Simulation summary

r2SCAN + SOC predicts that cubic titanium disulfide in No. 227 (remark: The undoped crystal's own electrons and holes change the coefficient by 10 μV/K or more up to 10¹⁹ per cm³ at 300 K, up to 10²⁰ at 600 K and up to 10²⁰ at 900 K, and the second set's often at heavier doping and lower temperature too. Those values, of which some even have their sign reversed, hang on the gap, and on giving electrons and holes the same relaxation time. r2SCAN usually makes a gap too narrow. HSE06 gives these bands a gap of 0.23 eV) has a thermopower S (undoped, T = 300 K) of -15 μV/K, a thermopower S (undoped, T = 600 K) of -2 μV/K and a thermopower S (undoped, T = 900 K) of 11 μV/K.